Q: What does HSE06 on r²SCAN geometries give for an O atom (bonded to 2 Ga and 1 Zn; 2.89 Å from the defect) at interstitial H (charge -1; as a hydroxyl; nearest metals Ga at 2.2 Å, Ga at 2.4 Å, Zn at 2.4 Å, Zn at 2.6 Å and Zn at 2.7 Å) in amorphous Ga-Zn-O with Ga:Zn = 1:1 (remark: such values missed their lab check; a learned potential made the glass; metals trap two of the electrons, and in HSE06 such forms are almost never as stable as charge +1; includes a lasting rearrangement of the glass)?
A: The electric quadrupole coupling constant C_Q of the O-17 nucleus is 6.48 MHz.

Q: What does a collision-limit estimate on r²SCAN-D4//PBE0-D3(BJ) give for the gas-phase reaction InH2(hmds) → InH2 + hmds (hmds: bis(trimethylsilyl)amido) (remark: not checked against measurements)?
A: The log10 of the upper limit to the high-pressure-limit rate constant (s⁻¹) at 200 °C is -15.7, the log10 of the upper limit to the high-pressure-limit rate constant (s⁻¹) at 300 °C is -9.6 and the log10 of the upper limit to the high-pressure-limit rate constant (s⁻¹) at 400 °C is -5.4.

Task: estimate the r²SCAN+rVV10 result for RuO4 on α-cristobalite SiO2(101) with 2.4 trimethylsiloxy and 2.4 OH groups per nm² (not dissociated, surface concentration 0.61E14 cm-2) (remark: one of several forms of this termination; at best metastable, as a reacted form is lower in r2SCAN+rVV10).
Answer: net Bader charge of the adsorbate -0.06 e and ΔE_vac on adsorption 0.08 eV

Task: estimate the r²SCAN on HSE06 geometries result for substitutional carbon neighboring a silicon vacancy in diamond cubic Si in Fd-3m (charge +1, spin 1/2, about C3v symmetry, nucleus: Si with 4 Si at 2.35 to 2.36 Å, 5.55 Å from the atom with the most spin, mean of 3 alike) (remark: sensitive to the k-mesh).
Answer: spin-up minus spin-down electron count in the atom's Voronoi cell 0.013 electrons

Q: What does LAK on r²SCAN geometries give for a Ga atom (bonded to 4 O; 3.51 Å from the defect) at an O vacancy holding one H (charge -1; as H on metal; the missing O was bonded to 2 In, 1 Ga and 1 Zn; nearest metals In at 1.6 Å, In at 2.0 Å, Zn at 2.2 Å, Ga at 3.3 Å and Ga at 3.4 Å) in amorphous InGaZnO4 (remark: such values missed their lab check; a learned potential made the glass; metals trap two of the electrons, and in HSE06 such forms are almost never as stable as charge +1)?
A: The C_Q (e²qQ/h) of ⁷¹Ga is -10.9 MHz.

Task: estimate the PBE0-D3(BJ)/SMD//B3LYP-D4 with no outer waters result for the aqueous conversion of [Co(C2H4O7P2)(H2O)4]²⁻ (octahedral, quartet, ligand bound by 2 phosphoryl O, protonated at alcohol O) to [Co(C2H5O7P2)(OH)(H2O)]²⁻ (tetrahedral, quartet, ligand bound by 2 phosphoryl O, protonated at alcohol O and phosphoryl O) (balanced by liquid water; ligand, in any protonation state: 1-hydroxyethane-1,1-diphosphonate) (remark: not checked against measurements).
Answer: standard-state Gibbs free energy change (25 °C) 0.3 kJ/mol

Task: estimate the r2SCAN meta-GGA result for an O atom (bonded to 1 In and 3 Zn; 3.82 Å from the defect) at interstitial H (charge +1; as a hydroxyl; nearest metals Zn at 2.3 Å, Zn at 2.5 Å, Zn at 2.5 Å, In at 2.6 Å and Ga at 2.7 Å) in amorphous In-Ga-Zn oxide (In:Ga:Zn = 1:1:4) (remark: not checked against measurements; a learned potential made the glass; without the cell's charged background, about 0.2 eV higher per unit of positive charge; with the core hole its sign may differ).
Answer: initial-state O 1s core-level shift (CLS) from the mean O binding energy in the defect-free film -0.17 eV and O 1s binding energy shift without final-state effects, relative to the same atom in the absence of the defect 0.05 eV

Q: What does DD-PBE0 give for a-InGaZnO (In:Ga:Zn = 1:2:1) with one O atom replaced by Cl (site: O, original neighbors: Ga 1.95 Å, Ga 1.98 Å, Zn 2.03 Å, In 2.16 Å) (remark: a learned potential made the glass; not checked against measurements; one site in one model)?
A: The V_O filling energy per ½Cl2 (charge 0 vacant, +1 occupied, ε_F at the CBM, negative if energy is released) is -1.57 eV and the V_O filling energy per ½Cl2 (charge +2 vacant, +1 occupied, ε_F at the CBM, negative if energy is released) is -2.86 eV.

Task: estimate the transition-state theory with Eckart tunneling on ωB97M-V//ωB97X-D3(BJ) result for the gas-phase reaction Ru(C2H5)Cp(CO) + C6H5OH → RuH(OC6H5)(C2H5)Cp(CO) (second reactant: a molecular model of a phenolic hydroxyl; surface modeled: an oxidised carbon mask, or a resist) (remark: not checked against measurements).
Answer: base-10 logarithm of the limiting high-pressure rate constant k_∞ in cm³ molecule⁻¹ s⁻¹ at 100 °C -28.0, base-10 logarithm of the limiting high-pressure rate constant k_∞ in cm³ molecule⁻¹ s⁻¹ at 200 °C -25.5, base-10 logarithm of the limiting high-pressure rate constant k_∞ in cm³ molecule⁻¹ s⁻¹ at 300 °C -23.8 and base-10 logarithm of the limiting high-pressure rate constant k_∞ in cm³ molecule⁻¹ s⁻¹ at 400 °C -22.6

Q: What does DD-r²SCAN + one-dimensional multiphonon theory with HSE06 coupling give for a scandium substitutional on gallium neighboring a vacancy on the gallium sublattice in α-GaN (total spin moment of 1 μB in the -2 charge state and 0 μB in the -3 charge state) (remark: from an extrapolated curve; other routes probably dominate; such values missed their lab check badly, and real capture can be far faster)?
A: The σ_p(T = 300 K) for direct multiphonon capture of a hole at a defect of charge -3 is 2.9e-24 cm².

Task: estimate the HSE06 hybrid DFT result for a bismuth substitutional on silicon in alpha-Si3N4 (6c site, 4-fold coordinated by nitrogen, average site–N distance 1.74 Å) (remark: spin-orbit coupling matters here, and is left out; a charge may not be stable; an unsure finite-size correction; the carriers may be the host's own; the host's gap may be too narrow; this method missed its lab check).
Answer: ε(-3/-5) − E_v 5.89 eV and E_c − ε(-3/-5) 0.24 eV

Task: estimate the DD-RSH-CAM result for an interstitial cobalt atom in wurtzite CdS in P63mc (remark: a lower state may be missing; this method missed its lab check on levels).
Answer: 0–0 transition energy for hole capture starting from charge state +1 2.29 eV, relaxation energy for hole capture in charge state +1 0.63 eV, luminescence band maximum for radiative capture of a hole by the defect with charge +1 1.67 eV and emission linewidth at 300 K for hole capture by the +1 charge state 0.44 eV

Q: What does transition-state theory on r²SCAN+rVV10 give for the reaction SiH2Cl2(g) → SiH2Cl* + Cl* (dissociative adsorption) at the two atoms of one dimer (bare Si and bare Si) on Si(001)-(2×1) with spectator H adatoms and a single As atom in the closest equivalent top-layer site without a direct bond to the reaction site (As site unoccupied by H, 2.36 nm² periodic cell) (remark: this method missed its lab check on barriers)?
A: The log10 k_ads→TS (k in s⁻¹) at 800 °C is 11.5 and the log10 k_ads→TS (k in s⁻¹) at 1000 °C is 11.6.

Q: What does r²SCAN+rVV10 give for an N atom (bonded to 3 F, and to Ir of the surface) of intact adsorbed NF3 on clean Ir(111) (adsorbate coverage of 0.98 per nm²) (remark: at best metastable, as a reacted form is lower)?
A: The bonded N–F distance is 1.40 Å, the adsorbate–substrate bond distance d(N–Ir) is 2.03 Å and the perpendicular height above the outermost heavy atom of the adsorbate-free substrate is 2.2 Å.

Task: estimate the HSE06+rVV10 on r²SCAN+rVV10 geometries result for one Ir atom on free-standing monolayer InSe with one Se vacancy in the upper face (remark: not checked against measurements; a trap on the path costs more to leave; from below, a trap on the path costs more to leave).
Answer: E_b(top→bottom) through the sheet, referenced to the landing site 1.32 eV and out-of-plane diffusion barrier across the sheet from the bottom side, from the landing site 0.45 eV

Task: estimate the HSE06 hybrid DFT result for Ca/Nb co-substituted wurtzite GaN with cation-site fractions of 33.3% Ca and 16.7% Nb (zero stress, one Ga24Ca16Nb8N48 special quasirandom structure (SQS)) (remark: not checked against measurements; functionals disagree widely).
Answer: electromechanical coupling coefficient k_t² 0.1 %

Q: What does ωB97M-V/SMD//B3LYP-D4 give for the first transition state in the aqueous oxidation of the Si-Si bond of Si(SiH3)2(OH)-SiH3 (a cluster model of silicon) by HO2⁻ (4 further explicit waters, etchant at 1 mol/L, multistep oxidation; at this point: Si-O forms)?
A: The Si-Si WBO (bond to leaving group) is 0.93, the net atomic charge of the silicon centre from intrinsic atomic orbitals is 0.61 e, the intrinsic atomic orbital (IAO) charge of the departing silicon is 0.33 e and the Wiberg index for the partially formed Si-O bond is 0.17.

Q: What does DFT-LDA give for TiO2 in the rutile structure with Dy on 1 of the Ti sites and F on 1 of the O sites in 8 formula units (lowest-energy configuration found, relaxed at zero stress, space group Cm, ideal rutile axes a ≤ b, single domain, clamped, 0 K) (remark: the same calculation in r2SCAN+rVV10 missed its lab check; the cell is polar, so this may be a frozen ferroelectric's response; its symmetry isn't settled; undoped rutile TiO2 comes out much too soft)?
A: The effective k value along b over ±1 MV/cm is 77.5, the P_ind along b (E = 1 MV/cm, stiffer sense) is 6.68 μC cm⁻², the dielectric energy density at 1 MV/cm applied in the less easily polarised sense of the b axis is 3.01 J/cm³, the induced polarization ΔP at E = 1 MV/cm in the more polarizable sense of b is 6.87 μC cm⁻² and the volumetric capacitive energy density at 1 MV cm⁻¹ along b, for the field sign giving the larger induced polarization is 3.18 J/cm³.

Q: What does PBEsol at r²SCAN's lattice give for N on O's site next to Ti on Hf's site in monoclinic HfO2 in P21/c (charge +3, at a 3-fold site of O, C1 symmetry) (remark: the structure may be metastable in r2SCAN)?
A: The average N–O bond length over 2 bonds to the defect N is 1.438 Å.

Task: estimate the r²SCAN+rVV10//rev-vdW-DF2 result for AlHF adsorbed on Ru(0001) (remark: the same calculation in rev-vdW-DF2 missed its lab check).
Answer: ΔE_f vs. Al(s) and HF(g) -3.64 eV

Task: estimate the r²SCAN+rVV10//rev-vdW-DF2 result for the reaction CoCp(CO)2* + H* → Co(CO)2* + CpH* on Co/Si-terminated CoSi(100) (remark: the same calculation in rev-vdW-DF2 missed its lab check; the energy of spin polarization is rev-vdW-DF2's; only an estimate, as no saddle converged; the slab's lower magnetic state isn't used).
Answer: E_TS − E_IS, with the reactants adsorbed separately as the initial state 1.33 eV

Q: What does r²SCAN with HSE06 band edges give for a sodium substitutional on zinc in sphalerite ZnSe (under the most favourable growth conditions for the dopant, Δμ_Na = -1.93 eV and Δμ_Zn = -1.64 eV relative to the elemental phases) (remark: not checked against measurements)?
A: The defect formation energy at the valence band maximum (q = +1) is 2.08 eV, the defect formation energy at the valence band maximum (q = -1) is 1.81 eV and the ΔH_f (E_F = E_VBM + E_g/2) is 0.60 eV.

Task: estimate the a collision-limit estimate on ωB97M(2)//PBE0-D3(BJ) result for the gas-phase reaction AgCl(PH3) → AgCl + PH3 (remark: not checked against measurements).
Answer: log10 of the upper limit to the high-pressure-limit rate constant (s⁻¹) at 200 °C 2.4, log10 of the upper limit to the high-pressure-limit rate constant (s⁻¹) at 300 °C 5.0 and log10 of the upper limit to the high-pressure-limit rate constant (s⁻¹) at 400 °C 6.8

Q: What does r²SCAN on r²SCAN+rVV10 geometries give for the reaction Si-CH3 + H2S → Si-SH + CH4 of one molecule with one Si-CH3 bond in OSG (SiCOH) with two methyl groups per three Si atoms (modeled as Si27C18O45H54) (search over bonds of this kind, lowest result) (remark: the same calculation in r2SCAN+rVV10 missed its lab check on reaction energies; the glass is a bond-switching model)?
A: The reaction energy (relative to the gas-phase molecule and pristine glass, by-product in the gas phase, negative if exothermic) is -0.69 eV.